When bis(ethylcyclopentadienyl)ruthenium adsorbed on a full inhibitor layer of acetylacetone (enol) (bound by Hacac + NH2* → C5H7O2* + NH3; 3.4 per nm²) on NH2/NH-terminated amorphous Si3N4 (4.3 NH2/nm², 4.3 NH/nm²) (1.16 nm² supercell) is calculated with transition-state theory on r²SCAN+rVV10 (remark: not checked against measurements; one patch of a glass that a learned potential made; the slab has a lower form; with estimated vibrations), the Arrhenius activation energy for molecular desorption (250 °C) is 0.65 eV, the log10 of the pre-exponential for desorption of the adsorbed molecule without reaction, in s⁻¹, at 250 °C is 18.2, the log10 of the molecular desorption rate constant in s⁻¹ at 150 °C is 10.4, the log10 of the molecular desorption rate constant in s⁻¹ at 250 °C is 11.9 and the log10 of the molecular desorption rate constant in s⁻¹ at 350 °C is 12.9. We ran ωB97X-D3(BJ) on gaseous PhOMe⁻ (doublet, in loosely held pieces, anion of: anisole) (remark: the ion is at best metastable) and found that its shortest d(C–H) is 1.095 angstrom, its shortest d(C–O) is 1.273 angstrom and its shortest C-C distance is 1.390 Å. When the reaction Ru(dmpd)2* → Ru(CH3C(CH)CHC(CH2)CH3)(dmpd)* + H* on Ru(0001) (dmpd: 2,4-dimethylpentadienyl) is calculated with RPBE//rev-vdW-DF2 (remark: the barrier may be too low, as DFT didn't follow the whole path; no saddle, as the path falls straight to the products; the reactant is unbound in this method, so this means little), the energy of the highest point on the proposed path relative to the adsorbed reactant is 0.61 eV. When polar orthorhombic (Pca21) ZrO2 with Gd on 6.25% of the cation sites and compensating vacancies on 1.56% of the O sites ((111) film, +2% biaxial strain, Zr30Gd2O63 SQS cell, homogeneous polarization switching with polar and spacer layers interchanged) is calculated with r²SCAN (remark: the same calculation in r2SCAN+rVV10 missed its lab check; real films switch at far lower fields), the forward-switching intrinsic E_c, from the steepest gradient of the energy–polarization path is 2.9 MV/cm and the backward-switching intrinsic E_c, from the steepest gradient of the energy–polarization path is 4.0 MV/cm. We ran r²SCAN+rVV10 on SiH2(NMe2)2 adsorbed on hydroxylated monoclinic ZrO2(-111), with 4.5 bridging OH per nm² (molecular adsorption, coverage 0.75 nm⁻²) (remark: a bond of the surface opens) and found that its energy cost of deforming the surface to its adsorbed geometry is 2.08 eV, its adsorbate contribution to the deformation energy is 3.81 eV, its interaction energy between the distorted adsorbate and distorted surface is -7.73 eV and its non-local van der Waals contribution to the adsorption energy is -0.65 eV. When the gas-phase reaction IrCp(CO)(py) → IrCp(CO) + pyridine (py: pyridine) is calculated with PBE0-D3(BJ) (remark: not checked against measurements; a ground state's spin is unsure), the enthalpy of bond dissociation at 298 K is 175.4 kJ/mol and the ΔrS(298 K, 1 bar) is 185 J/(mol K). We ran B2GP-PLYP-D3(BJ)//ωB97X-D3(BJ) on the reaction MnO2F(g) + e⁻ → MnOF⁺(g) + O(g) + 2e⁻ (remark: not checked against measurements; a ground state's spin is unsure; spin-contaminated) and found that its thermodynamic energy threshold E_thr at 0 K is 14.67 eV. We ran rev-vdW-DF2 on r²SCAN+rVV10 geometries on a single Ne atom on free-standing single-layer 1H-WS2 with a monovacancy in the upper S plane (transition-state structure for through-plane transport) and found that its magnetic moment from the integrated net spin density is 0.00 Bohr magnetons. We ran DD-PBE0 on HSE06 geometries on the V_C defect in 4H-SiC [No. 186] (4H polytype, charge +1, spin 1/2, on the quasi-cubic site of C, about Cs symmetry, nucleus: Si with 3 C at 1.86 to 1.91 Å, 3.04 Å from the atom with the most spin) (remark: the isotropic part lacks core polarization) and found that its isotropic hyperfine constant a(²⁹Si) is -94.4 MHz and its ²⁹Si anisotropic HFCC A_aniso (A∥ = A_iso + 2A_aniso) is -13.3 MHz. We ran r²SCAN on the O_i-Hf_Si associate in alpha-quartz SiO2 (defect charge of 0) and found that its O Bader charge (one atom, 4.1 Å from the defect center) is -1.61 e. We ran GGA-PBEsol on In4 on S-deficient monolayer MoS2 (freestanding, one S vacancy per 16 top S sites) (lowest-energy isomer identified, without surface reaction) (remark: the same calculation in r2SCAN+rVV10 missed its lab check; the flat form isn't level) and found that its cohesive energy per atom of the adsorbed cluster, including its bonding to the surface, vs. free atoms (positive = bound) is 2.42 eV. We ran ωB97M-V//ωB97X-D3(BJ) on gaseous BCl2(PH3)⁻ (anion of: dichloro(phosphine)boron) and found that its ground-state multiplicity is 1.